formula & symmetry & system & method & result \\
\hline
GeSn₅ & I-4m2 & at 1 GPa & GGA-PBEsol & lattice parameter a 4.491 Å; c lattice constant 19.08 Å; mass per unit volume 5.750 g/cc; average nearest-neighbor distance 2.732 Å; mean bond length between the Sn site and its 4 nearest neighbours 2.768 Å \\
SrPbSn2O6 & Pmm2 & - & GGA-PBE & ΔH_f -1.8 eV atom⁻¹ \\